gas-phase dissociative electron attachment e⁻ + Co(CO)(NO)(thf) → Co(CO)(thf)⁻ (as loosely held pieces) + NO, thf: tetrahydrofuran by PBE0-D3(BJ)//ωB97X-D3(BJ) (remark: not checked against measurements; the double hybrid and the other functionals disagree) → Eth (thermochemical, 0 K) 2.10 eV
gas-phase dissociative ionization e⁻ + SiCl2(SMe) → SiCl2 + SMe⁺ (rearranged) + 2 e⁻ by CCSD(T)//ωB97X-D3(BJ) (remark: not checked against measurements) → Eth (thermochemical, 0 K) 9.76 eV
gas-phase dissociative electron attachment e⁻ + MnCp(CO)2(NH3) → Mn(CO)2(NH3)⁻ + Cp by B2GP-PLYP-D3(BJ)//ωB97X-D3(BJ) (remark: not checked against measurements; the double hybrid and the other functionals disagree; a ground state's spin is unsure) → Eth (thermochemical, 0 K) 4.98 eV
gas-phase dissociative electron attachment e⁻ + MgPh2 → MgPh + Ph⁻ by ωB97M-V//ωB97X-D3(BJ) (remark: not checked against measurements) → Eth (thermochemical, 0 K) 2.03 eV
gas-phase dissociative ionization e⁻ + Ga(NHMe)3 → Ga(NHMe)2 + NHMe⁺ (rearranged) + 2 e⁻ by CCSD(T)//ωB97X-D3(BJ) (remark: not checked against measurements) → Eth (thermochemical, 0 K) 9.55 eV
gas-phase dissociative ionization e⁻ + NbHEt4 → NbEt4 + H⁺ + 2 e⁻ by PBE0-D3(BJ)//ωB97X-D3(BJ) (remark: not checked against measurements) → Eth (thermochemical, 0 K) 15.87 eV
the gas-phase ion-pair formation e⁻ + AuCl(PF3) → Au(PF3)⁺ + Cl⁻ + e⁻ by CCSD(T)//ωB97X-D3(BJ) (remark: not checked against measurements) → Eth (thermochemical, 0 K) 8.19 eV
electron-impact dissociative attachment of SF5Br gas forming SF5 and Br⁻ by CCSD(T)//ωB97X-D3(BJ) (remark: not checked against measurements) → Eth (thermochemical, 0 K) -1.35 eV
gas-phase dissociative electron attachment e⁻ + MoCpCl(CO) → MoCp(CO) + Cl⁻ by CCSD(T)//ωB97X-D3(BJ) (remark: not checked against measurements; some of this molecule's thresholds have a large triples correction; a ground state's spin is unsure) → Eth (thermochemical, 0 K) 0.94 eV
gas-phase ion-pair formation e⁻ + MnCp(CO)2(NH3) → Mn(CO)2(NH3)⁺ + Cp⁻ + e⁻ by B2GP-PLYP-D3(BJ)//ωB97X-D3(BJ) (remark: not checked against measurements; spin-contaminated) → Eth (thermochemical, 0 K) 8.80 eV
gas-phase ion-pair formation e⁻ + AsH(NEtMe)2 → As(NEtMe)2⁺ + H⁻ + e⁻ by ωB97M-V//ωB97X-D3(BJ) (remark: not checked against measurements) → Eth (thermochemical, 0 K) 7.81 eV
the gas-phase dissociative ionization e⁻ + NbCl5(NCMe) → NbCl4(NCMe) + Cl⁺ + 2 e⁻, NCMe: acetonitrile by B2GP-PLYP-D3(BJ)//ωB97X-D3(BJ) (remark: not checked against measurements) → Eth (thermochemical, 0 K) 15.87 eV
gas-phase dissociative ionization e⁻ + Hf(OMe)3(OSiMe3) → Hf(OMe)2(OSiMe3)⁺ (rearranged) + OCH3 + 2 e⁻ by r²SCAN-D4//ωB97X-D3(BJ) (remark: not checked against measurements) → Eth (thermochemical, 0 K) 10.51 eV
the gas-phase dissociative ionization e⁻ + WCl4(OiPr)2 → WCl3(OiPr)2⁺ + Cl + 2 e⁻ by ωB97M-V//ωB97X-D3(BJ) (remark: not checked against measurements) → Eth (thermochemical, 0 K) 9.76 eV
gas-phase dissociative ionization e⁻ + AlCl3(PMe3) → AlCl3 + PMe3⁺ + 2 e⁻ by CCSD(T)//ωB97X-D3(BJ) (remark: not checked against measurements) → Eth (thermochemical, 0 K) 9.39 eV
gas-phase dissociative ionization e⁻ + GaMe3(py) → GaMe3 + pyridine⁺ + 2 e⁻, py: pyridine by B2GP-PLYP-D3(BJ)//ωB97X-D3(BJ) (remark: not checked against measurements) → Eth (thermochemical, 0 K) 9.98 eV
gas-phase dissociative ionization e⁻ + TiH(iPr)3 → Ti(iPr)3⁺ (rearranged) + H + 2 e⁻ by PBE0-D3(BJ)//ωB97X-D3(BJ) (remark: not checked against measurements) → Eth (thermochemical, 0 K) 7.87 eV
the gas-phase ion-pair formation e⁻ + GaH2(NMe2) → GaH2⁻ + NMe2⁺ (rearranged) + e⁻ by r²SCAN-D4//ωB97X-D3(BJ) (remark: not checked against measurements) → Eth (thermochemical, 0 K) 8.11 eV
gas-phase dissociative electron attachment e⁻ + TaMeCl4 → TaCl4⁻ + CH3 by CCSD(T)//ωB97X-D3(BJ) (remark: not checked against measurements; a ground state's spin is unsure) → Eth (thermochemical, 0 K) 0.51 eV
the gas-phase dissociative electron attachment e⁻ + BPhCl2 → BCl2 + Ph⁻ by PBE0-D3(BJ)//ωB97X-D3(BJ) (remark: not checked against measurements) → Eth (thermochemical, 0 K) 4.05 eV
gas-phase dissociative electron attachment e⁻ + V(NtBu)Br3 → VBr3 + NtBu⁻ by B2GP-PLYP-D3(BJ)//ωB97X-D3(BJ) (remark: not checked against measurements; the double hybrid and the other functionals disagree; an electronic state is unsure) → Eth (thermochemical, 0 K) 5.28 eV
gas-phase dissociative ionization e⁻ + FeCp(NH2) → FeCp + NH2⁺ + 2 e⁻ by CCSD(T)//ωB97X-D3(BJ) (remark: not checked against measurements; a ground state's spin is unsure) → Eth (thermochemical, 0 K) 14.81 eV
gas-phase dissociative ionization e⁻ + MnCp(CO)(OH2) → Mn(CO)(OH2) + Cp⁺ + 2 e⁻ by PBE0-D3(BJ)//ωB97X-D3(BJ) (remark: not checked against measurements; a ground state's spin is unsure) → Eth (thermochemical, 0 K) 11.71 eV
the gas-phase dissociative ionization e⁻ + NbCl5(NHMe2) → NbCl5 + HNMe2⁺ + 2 e⁻ by PBE0-D3(BJ)//ωB97X-D3(BJ) (remark: not checked against measurements) → Eth (thermochemical, 0 K) 9.20 eV